DFT results

r2SCAN run on (112)-oriented Al2AuPd8 surface (space group #12) finished: electron work function = 4.93 eV
r2SCAN+U run on LiYMn3O8 (space group Cm) finished: volume per atom = 11.0 Å3/atom
r2SCAN run on W4VSi3 (space group #140) finished: net magnetization = 0.00 Bohr magnetons per atom
r2SCAN run on Zr2Cu2O5 (space group #2) finished: calculated density = 5.29 g/cc, energy above the convex hull of competing phases = 63 meV atom⁻¹, E_coh per atom = 6.31 eV per atom
r2SCAN run on PtMn2 (space group #141) finished: highest magnetic moment on any atom = 3.95 μ_B, Js = 0.00 T, abs(P(EF)) = 0.00 %, FM stabilisation energy against the most favourable competing order = -202 meV per magnetic atom
PBEsol+DMFT at 600 K with a fixed double counting run on RuCo2Fe3Li5As6 (space group #25), double counting: fixed, bands: pbesol, kelvin: 600 finished: magnetic-ion contribution to the states at the poorer edge of the DMFT gap (0 if there is no gap or a wide band sets it) = 0.00 %
r2SCAN run on Co4Mn2SiAs (space group #123) finished: E_f = -0.35 eV per atom
r2SCAN run on RhMn3H (space group #115) finished: E_f = -0.21 eV per atom
r2SCAN run on (001)-oriented TiHfC surface (space group #123) finished: γ_surf = 2.13 J/m²
r2SCAN run on Zn2Ru4Fe2Mo2TiSb (space group #139) finished: shear modulus G = 102 GPa, Young's modulus of elasticity = 263 GPa
r2SCAN run on (11-20)-oriented BeLiPO4 surface (space group #146) finished: γ_surf = 0.95 J/m²
r2SCAN run on CuPd2 (space group #62) finished: E_f = -0.07 eV per atom
r2SCAN run on EuTa2S6 (space group P-3) finished: calculated density = 5.38 g/cc, energy above the convex hull of competing phases = 29 meV atom⁻¹, E_coh per atom = 5.36 eV per atom
r2SCAN+rVV10 run on Au3MoP2 (space group #8) finished: E_f = -0.25 eV per atom
r2SCAN run on Ni2Pd5Sb (space group I4/mmm), (116) surface finished: γ_surf = 1.35 J/m²
r2SCAN run on Hf5Nb3 (space group Pmma) finished: calculated density = 11.71 g/cc, energy above the convex hull of competing phases = 36 meV atom⁻¹, E_coh per atom = 6.35 eV per atom, density of states at the Fermi energy = 0.95 per eV per atom